Calculated properties

| Crystal | Symmetry | Case | experiment | Theory | Remark | Result |
|---|---|---|---|---|---|---|
| rutile MnF₂ | P4₂/mnm, no. 136 | - | band gap 9.0 eV (rutile) | r2SCAN meta-GGA | - | calculated band gap 3.03 eV |
| CdSiSbCl | P3m1 | - | - | PET-OMAD-S (machine-learned potential) | doubtful: it includes the strain energy of another functional's geometry | energy of formation 0.03 eV/atom |
| LuScO₃ | P3m1, no. 156 | - | - | PET-OMat-S (machine-learned potential) | doubtful: the cell is unstable against strain in DFT | elastic constant C11 263.5 GPa; elastic constant C12 152.5 GPa; elastic constant C13 105.4 GPa; elastic constant C33 184.3 GPa; elastic constant C44 79.00 GPa |
| NaBiHf2O6 | Fm-3m | on the lattice of NaBiTi2O6 | - | LAK | - | calculated band gap 2.22 eV |
| PbSn₂O₃ | P4/nmm, no. 129 | -1.5% uniaxial strain parallel to [001] | - | DFT-LDA | - | energy relative to the unstrained cell 0.418 meV/atom; uniaxial stress, positive in tension -0.574 GPa |
| In4BP5 | Cm | - | - | PBE+D3(BJ) | - | hole mass (harmonic mean over directions) 0.140 m_e |
| Ba₂N | R3̄m, no. 166 | - | - | r²SCAN+D3(BJ) | - | density of states within about 0.2 eV of the Fermi level 0.527 states/eV per atom; mean Fermi velocity 3.121 10⁵ m/s |
| YLaAl2O6 | P-3m1 | - | - | MACE-MPA-0+D3(BJ) (machine-learned potential) | - | elastic constant C44 117.4 GPa; Poisson's ratio (Hill average) 0.352; longitudinal speed of sound in a polycrystal 6.672 km/s; transverse speed of sound in a polycrystal 3.192 km/s; elastic Debye temperature 459.0 K |
| Sn5MgO6 | P4mm | - | - | DFT-LDA | - | volume 16.9 Å³/atom |
| WTiSSe₃ | P3m1, no. 156 | biaxial ε∥ = +3%, (0001) plane | - | PBE+D3(BJ) | - | density of states within about 0.2 eV of the Fermi level 0.217 states/eV per atom; energy relative to the unstrained cell 21.52 meV/atom; mean in-plane stress, positive in tension 5.676 GPa |
| WMoO6 | P4/n | +2% uniaxial strain along [100] | - | DFT (PBEsol) | - | volume 13.7 Å³/atom |
| Cu2InGaO4 | P-3m1 | -2% biaxial strain in the (10-10) plane | - | PET-MAD-S 1.6 (machine-learned potential) | - | volume 12.0 Å³/atom |